Simulation summary

1. KAlF4 (#119): PET-MAD-S 1.6+D3(BJ) (machine-learned potential) elastic constant C44 12.16 GPa
2. AlScSi2O7 (C2): PBEsol volume 10.4 Å³/atom